Calculated properties

GGA-PBEsol gives Sn₃Cr₂Si [C2] (remark: not the ground state; doubtful: the cell and its end members may not have kept one structure) a ΔE_mix vs. Fddd CrSi₂ and Fddd CrSn₂ of 189.4 meV per atom.